## tetragonal Fe-Co-Ni compound FeCoNi2 (space group P4/mmm, no. 123), -1% (001) biaxial strain
SCAN results
density of states within about 0.2 eV of the Fermi energy: 0.500 states/eV per atom
mean Fermi speed: 4.559 10⁵ m/s
near-EF spin polarization: -44.23 %
largest on-site spin moment: 2.982 Bohr magnetons

## Hf4RhAg (space group P4/mmm)
LDA+SOC results
density of states within about 0.2 eV of the Fermi energy: 0.559 states/eV per atom

## D022 Ni3V (space group I4/mmm, no. 139)
WC results
density of states within about 0.2 eV of the Fermi energy: 0.649 states/eV per atom
mean Fermi speed: 2.773 10⁵ m/s

## hexagonal titanium vanadium germanide TiVGe (space group P-62m, no. 189)
TPSS results
density of states within about 0.2 eV of the Fermi energy: 0.942 states/eV per atom
near-EF spin polarization: 46.00 %
largest on-site spin moment: 0.814 Bohr magnetons

## tetragonal Ni-Cu-Al compound Ni2Cu2Al (space group I4/mmm, no. 139), -2% (001) biaxial strain
LDA results
density of states within about 0.2 eV of the Fermi energy: 0.408 states/eV per atom

## trigonal Hf2Se3Te (space group P3m1, no. 156), under uniaxial strain of -1.5% in the [1-100] direction
LDA results
density of states within about 0.2 eV of the Fermi energy: 0.194 states/eV per atom

## hexagonal Mg-Pt-Al compound Mg2PtAl (space group P63/mmc, no. 194)
HISS results
density of states within about 0.2 eV of the Fermi energy: 0.230 states/eV per atom

## monoclinic Nb4Ta2CN2 (space group C2, no. 5)
r2SCAN+SOC results
density of states within about 0.2 eV of the Fermi energy: 0.307 states/eV per atom

## cubic magnesium hafnium nitride MgHf3N4 (space group Pm-3m, no. 221), applied [001]–[110] shear of +1.2%
HSE06 results
density of states within about 0.2 eV of the Fermi energy: 0.128 states/eV per atom
energy difference ΔE with respect to the unstrained lattice: 0.901 meV per atom
tangential stress: 2.131 GPa

## cubic titanium telluride Ti3Te (space group Pm-3m, no. 221)
r2SCAN results
density of states within about 0.2 eV of the Fermi energy: 1.228 states/eV per atom
mean Fermi speed: 2.517 10⁵ m/s
energy difference ΔE with respect to the Pm-3n phase: 49.05 meV per atom

## cubic Hf-In compound Hf3In (space group Pm-3n, no. 223), under an applied pressure of 6 GPa
HSE06 results
density of states within about 0.2 eV of the Fermi energy: 0.641 states/eV per atom

## hexagonal Hf-Ni-Ga compound Hf6NiGa2 (space group P-62m, no. 189)
PBEsol results
density of states within about 0.2 eV of the Fermi energy: 1.027 states/eV per atom
G_Hill: 66.54 GPa
polycrystalline Young's modulus (Hill): 170.4 GPa
second-order elastic constant C11: 215.0 GPa
second-order elastic constant C12: 85.18 GPa
second-order elastic constant C13: 91.72 GPa

## rhombohedral palladium sulfide Pd3S2 (space group R32, no. 155)
r2SCAN-L results
density of states within about 0.2 eV of the Fermi energy: 0.395 states/eV per atom

## tetragonal hafnium indium sulfide HfInS (space group P4/nmm, no. 129)
r2SCAN+rVV10 results
density of states within about 0.2 eV of the Fermi energy: 0.344 states/eV per atom

## Sn2PbSi (space group P3m1), at 1.5 GPa
LDA results
density of states within about 0.2 eV of the Fermi energy: 0.142 states/eV per atom

## TaRh2Ga (space group P4/mmm)
SOGGA results
density of states within about 0.2 eV of the Fermi energy: 0.462 states/eV per atom
mean Fermi speed: 6.224 10⁵ m/s